r²SCAN shifted to the HSE06 gap gives Cu2BaH4 [Cc] a refractive index n (λ → ∞) of 2.43, a clamped-ion dielectric permittivity ε(∞) of 5.91, a refractive index at a wavelength of 589 nm of 2.67, a double refraction at long wavelengths of 0.042, a birefringence at 589 nm of 0.034 and a photon energy at which the direct absorption coefficient reaches 1 μm⁻¹ of 2.79 eV.

r²SCAN shifted to the HSE06 gap gives MoCu2O4 [Fd-3m] a refractive index n (λ → ∞) of 3.06, a clamped-ion dielectric permittivity ε(∞) of 9.34, a refractive index at a wavelength of 589 nm of 4.29, a photon energy at which the direct absorption coefficient reaches 1 μm⁻¹ of 1.99 eV, a computed optical absorption onset relative to E_g of 0.00 eV and a photon energy at which the direct absorption coefficient reaches 10 μm⁻¹ of 2.11 eV.